HfGeSi$_{2}$O$_{8}$ (Pm) was studied in PBEsol, where its computed smallest direct gap equals 1.970 eV.
A sheet of InSbTe3 was studied in PBE, where its computed smallest direct gap equals 1.027 eV.